* Mo2 S3 Se1 [R3m, No. 160], neutral Se vacancy defect (site 1 of 2), 36 atoms per supercell, pure elements as reference: r²SCAN+D3(BJ) E<sub>f</sub> 2.76 eV
* K1 Te5 Tl1 [Cm, No. 8], Si incorporated on the Tl sublattice, substitution level 1/4: r²SCAN+rVV10 substitution energy E<sub>sub</sub> 1.75 eV
* Pt4Cu3Sn [I4/mmm], (100) surface, 10.0 Å film: r2SCAN surface energy per unit area 1.76 J/m^2
* Ba2 Cu2 Hf1 S5 [C2/m, No. 12]: PBEsol Voigt–Reuss–Hill shear modulus 34.66 GPa, Hill-averaged Young's modulus 87.79 GPa, Poisson's ratio (Hill) 0.266, longitudinal sound velocity v<sub>l</sub> (polycrystalline) 4.335 km/s, polycrystalline shear wave velocity 2.447 km/s, Debye temperature from elastic wave velocities 292.6 K